Simulation summary

compound; space group; functional; result
yttrium dicarbide; #12; r²SCAN; "plasma energy ħω_p 3.06 eV; root-mean-square Fermi velocity 7.44 ×10⁵ m/s; resistivity–mean free path product (ρλ) 40.7 ×10⁻¹⁶ Ω m²; plasma frequency along the direction where it is lowest 1.93 eV; maximum Drude plasma frequency 4.54 eV; electrical resistivity times electron mean free path (ρ·λ) for transport along the best axis 19.9 ×10⁻¹⁶ Ω m²"
YFe; #166; r2SCAN+rVV10; net spin moment 0.77 μB per atom
Sc₅Sn₄; #193; r²SCAN; "scandium 3d occupation number per atom 1.9; occupied Sc 3d band center relative to the Fermi level -1.49 eV; tin 5s occupation number per atom 1.4; occupied Sn 5s band center relative to the Fermi level -7.50 eV; tin 5p occupation number per atom 3.2; occupied Sn 5p band center relative to the Fermi level -2.36 eV"
La₆Zn₅Ga; #65; r²SCAN; "spectral extent of optical hyperbolicity 0.00 eV; absorptive part ε2 of the interband dielectric function averaged from 800 to 2500 nm 32"